| compound | system | theory | remark | Rice-Wang change in work of separation per solute atom, solute left in its as-cleaved position (negative if embrittling) [eV] |
|---|---|---|---|---|
| N at the Σ11 (332)[1-10] symmetric tilt grain boundary in bcc Mo | one solute atom per 0.93 nm² | PBEsol | only its sign in r2SCAN was checked against measurements | 0.25 |